DFT results

A complex of a Sc substitutional on Hf and a Ti substitutional on Hf in polar orthorhombic HfO$_2$ (Pca2$_1$, #29) was studied in PBE0, where its E$_b$ (Sc$_{\mathrm{Hf}}^{0}$ + Ti$_{\mathrm{Hf}}^{0}$ ⇌ (Sc$_{\mathrm{Hf}}$-Ti$_{\mathrm{Hf}}$)$^{0}$, energy cost of separating the pair) equals 0.11 eV, its E$_b$ (Sc$_{\mathrm{Hf}}^{1-}$ + Ti$_{\mathrm{Hf}}^{0}$ ⇌ (Sc$_{\mathrm{Hf}}$-Ti$_{\mathrm{Hf}}$)$^{1-}$, energy cost of separating the pair) equals 0.10 eV, its E$_b$ (Sc$_{\mathrm{Hf}}^{1-}$ + Ti$_{\mathrm{Hf}}^{1-}$ ⇌ (Sc$_{\mathrm{Hf}}$-Ti$_{\mathrm{Hf}}$)$^{2-}$, energy cost of separating the pair) equals -0.13 eV and its E$_b$ (Sc$_{\mathrm{Hf}}^{1-}$ + Ti$_{\mathrm{Hf}}^{2-}$ ⇌ (Sc$_{\mathrm{Hf}}$-Ti$_{\mathrm{Hf}}$)$^{3-}$, energy cost of separating the pair) equals -0.34 eV.